Within r²SCAN+U, NiCl2 (nickel(II) chloride) (Pnnm) is found to have a max. AM spin splitting of 0.53 eV, an average altermagnetic (AM) splitting of opposite-spin bands of 0.050 eV and an E(lowest non-altermagnetic order) − E(lowest altermagnetic order) of 16.2 meV per magnetic atom.